{"compound": "α-cristobalite SiO2(101) with 4.9 single silanols per nm²", "system": "reaction O-Zr(C5H5)(NMe2)2* → O-Zr(C5H5)(NMeCH2)* + HNMe2 (hydrogen transfer between ligands; following O-H* + ZrCp(NMe2)3 → O-Zr(C5H5)(NMe2)2* + HNMe2; the grafted Zr is bonded to one O of the surface), 1.63 nm² cell", "method": "r2SCAN+rVV10", "remark": "not checked against measurements", "activation barrier [eV]": 1.49, "reverse reaction barrier relative to the adsorbed product state [eV]": 0.84}
{"compound": "Si(100)-(2×1), with one I on each dimer atom", "system": "etch step (*Si)2(*SiI)SiI + I2(g) → (*Si)2SiI2 + *SiI2 (I2 breaking the Si-Si dimer bond), 1.18 nm² cell", "method": "r2SCAN+rVV10", "remark": "this method missed its lab check on barriers; a lower path may exist; includes the strain of a crowded layer", "reaction barrier with respect to the adsorbed reactant [eV]": 3.21, "relative energy of the transition state, with the separated reactants as zero [eV]": 2.84}